Calculated properties

Ta(NtBu)(NEtMe)3 adsorbed on α-cristobalite SiO2(101) with 4.9 single silanols per nm², intact molecule, surface coverage 0.61 nm^-2
functional: r²SCAN+rVV10
shortest H···N hydrogen-bond distance (surface O-H donor): 1.65 Å
largest Ta-N bond length change upon adsorption: 0.080 Å
largest C-N bond length change upon adsorption: 0.018 Å

HCl on an a-Al$_{2}$O$_{3}$ surface with an OH density of 7.2 nm⁻², intact molecule, surface coverage 0.90 nm^-2
functional: r²SCAN+rVV10
remark: one small patch, and a learned potential made the glass; the surface is metastable, as it has a lower form; at best metastable, as a reacted form is lower in r2SCAN+rVV10
shortest H···O hydrogen-bond distance (adsorbate Cl-H donor): 1.75 Å
largest Cl-H bond length change upon adsorption: 0.044 Å

O3 adsorbed on β-Si3N4(0001) with 6.0 NH2 and 6.0 NH per nm², coverage 0.67 per nm², intact
functional: r²SCAN+rVV10
remark: the gap nearly closes, so it's sensitive to the cell and method; at best metastable, as a reacted form is lower in r2SCAN+rVV10
shortest H···O hydrogen-bond distance (surface N-H donor): 2.08 Å
largest change in oxygen-oxygen bond length on adsorption: 0.047 Å